Calculated properties

A primary knock-on silicon atom in ordered Si$_{0.5}$Ge$_{0.5}$ (#216) (PKA bonded to 4 Ge, 144-atom supercell, 0 K, recoil along [0.27 -0.77 1], 48° from the direction to a bonded neighbor, impact parameter 1.0 Å relative to the Si atom 3.8 Å ahead) was studied in r2SCAN molecular dynamics (remark: not checked against measurements), where its minimum recoil energy to leave any persistent lattice defect equals 11.4 eV and its threshold displacement energy for Frenkel pair formation (not necessarily involving the struck atom) equals 11.4 eV.
A primary knock-on oxygen atom in MgO (magnesia) (#225) (T = 0 K, 184 atoms, CN = 6 (Mg), initial velocity along [0.2 -0.44 1], 26° off the PKA→bonded neighbor vector, impact parameter b = 0.8 Å to Mg 4.6 Å ahead) was studied in r2SCAN molecular dynamics (remark: this method missed its lab check in oxides), where its minimum recoil energy to leave any persistent lattice defect equals 41.0 eV and its threshold displacement energy for Frenkel pair formation (not necessarily involving the struck atom) equals 41.0 eV.
A primary knock-on silicon atom in Si (elemental silicon) (#227) (T = 0 K, 144 atoms, CN = 4 (Si), initial velocity along [0.33 0.32 1], 30° off the PKA→bonded neighbor vector, impact parameter b = 1.2 Å to Si 2.0 Å ahead) was studied in r2SCAN molecular dynamics (remark: not checked against measurements; may be too low, as the damage wasn't relaxed), where its minimum recoil energy to leave any persistent lattice defect equals 23.7 eV and its threshold displacement energy for Frenkel pair formation (not necessarily involving the struck atom) equals 23.7 eV.
A primary knock-on oxygen atom in SiO$_2$ (silicon dioxide) (alpha-quartz lattice, 180-atom simulation box at 0 K, [1 -0.75 -0.25 0.2] recoil from a site 2-fold coordinated by Si, 66° off head-on with a bonded neighbor, O atom 3.0 Å along and 1.4 Å off the launch line) was studied in r2SCAN molecular dynamics (remark: this method missed its lab check in oxides; may be off, as a trajectory didn't conserve energy well), where its minimum recoil energy to leave any persistent lattice defect equals 16.4 eV and its threshold displacement energy for Frenkel pair formation (not necessarily involving the struck atom) equals 16.4 eV.